ε-Au$_{3}$In, -1.5% isotropic strain within the (001) plane
functional: r2SCAN
density of states within about 0.2 eV of the Fermi level: 0.285 states/eV per atom
energy relative to the unstrained cell: 4.542 meV/atom
mean in-plane stress, positive in tension: -2.364 GPa

V$_{4}$AlZn$_{5}$ (P1)
functional: r2SCAN
volume: 13.7 Å³ per atom

CaBr$_{2}$ (R$\bar{3}$m)
functional: HSE06+BSE
remark: doubtful: the reference from which the result counts may be unsound
binding energy of the lowest direct exciton: 0.615 eV

ZrRuRhGa (F-43m), +3.38% shear strain between [110] and [001]
functional: r2SCAN
density of states within about 0.2 eV of the Fermi level: 0.086 states/eV per atom
energy relative to the unstrained cell: 5.355 meV/atom
shear stress: 3.284 GPa

GaAlAs$_{2}$ (P3m1), +1% isotropic strain within the (0001) plane
functional: PBEsol+D3(BJ)
energy relative to the unstrained cell: 2.309 meV/atom
mean in-plane stress, positive in tension: 1.653 GPa

Re2SSeTe2 (P3m1, no. 156)
functional: rVV10
volume: 22.9 Å³ per atom

TaMo$_{8}$ (I4/mmm)
functional: PBEsol
density of states within about 0.2 eV of the Fermi level: 0.519 states/eV per atom

KAg3TiSe4 (P-43m)
functional: PBEsol
formation energy: -0.65 eV per atom

BaSnS$_{3}$ (R$\bar{3}$c)
functional: vdW-DF-C09
volume: 25.5 Å³ per atom

Be$_{2}$SeS (Imma)
functional: r2SCAN+D3(BJ)
mean electron effective mass: 0.48 electron masses

RbLuTe$_{2}$ (R$\bar{3}$m), with the lattice vectors of CsLuTe$_{2}$
functional: AM05
computed smallest direct gap: 1.816 eV

PtAg3 (P4/mmm)
functional: LDA
volume: 15.6 Å³ per atom

Lu$_{2}$PbI$_{2}$ (R$\bar{3}$m), -2.25% isotropic strain within the (0001) plane
functional: HSE06+D3(BJ)
remark: doubtful: the gap is so narrow that the bands may be crossed or inverted
computed smallest direct gap: 0.817 eV

Ti$_{3}$MoSi$_{2}$ (Fmm2), +1% strain applied along the [010] axis
functional: HSE06
remark: without LO-TO splitting
highest zone-center phonon frequency: 473 cm⁻¹

IrSF (P3m1), under an applied pressure of 4 GPa
functional: optPBE-vdW
volume: 15.1 Å³ per atom

Sr2Pd2Au2Si3Ge (C2)
functional: r2SCAN
density: 8.004 g/cm³
mean distance to the nearest neighbour: 2.649 Å
lattice constant a: 6.219 Å
lattice constant b: 10.03 Å
lattice constant c: 6.245 Å
β of the conventional cell: 90.05 °

La2SeS3 (Imm2)
functional: MN12-L
mean electron effective mass: 0.66 electron masses

Sr3NF3 (Pm-3m)
functional: r2SCAN
remark: without LO-TO splitting
highest zone-center phonon frequency: 297 cm⁻¹

MnAu$_{2}$Ga (Fm$\bar{3}$m)
functional: HSE06
computed band gap: 0.00 eV

ZrRhNiIn (F$\bar{4}$3m)
functional: HSE06
formation energy: -0.67 eV per atom

MgSnSe$_{2}$ (R$\bar{3}$m)
functional: HSE12
computed band gap: 0.91 eV

TiSi$_{3}$C$_{4}$ (P3m1), +2.4% strain applied along the [0001] axis
functional: PBEsol
remark: without LO-TO splitting
highest zone-center phonon frequency: 821 cm⁻¹

Hf$_{3}$Al$_{4}$B$_{2}$ (R32)
functional: HSE06
formation energy: -0.27 eV per atom

Pt$_{2}$Pd$_{3}$ (I4/mmm), +1.5% isotropic strain within the (110) plane
functional: PBEsol+DMFT
largest lasting moment of a d shell in the paramagnet: 0.103 μB
largest instantaneous moment of a d shell: 0.782 μB
mass enhancement of the quasiparticles: 1.098